First-principles data

| crystal | system | functional | remark | average effective coordination number of Sc | average bond length around scandium [Å] | mean Bader charge q$_B$ of scandium [e] | Sc–Sc NN distance [Å] | smallest separation between scandium and a vacant oxygen site [Å] | average change in host bond vectors far from the dopant sites [Å] |
|---|---|---|---|---|---|---|---|---|---|
| a free-standing (-111) film of 6 cation layers cut from monoclinic (P21/c) Hf0.5Zr0.5O2 | Hf and Zr in alternate planes, bare, doped with 2 Sc for Hf and 1 O vacancy per 44 Å² cell, dopants in the middle layers | r2SCAN+rVV10 | not checked against measurements | 5.85 | 2.111 | 2.09 | 4.30 | 2.25 | 0.05 |
| unsupported ultrathin film of rutile-phase GeO$_2$ (P42/mnm) consisting of 6 cation planes parallel to (110) | 2×1 cell, bare, doped with 2 Sc for Ge and 1 O vacancy per 36 Å² cell, dopants in the middle layers | r2SCAN+rVV10 | not checked against measurements | 5.8 | 2.050 | 2.13 | 4.23 | 3.40 | 0.03 |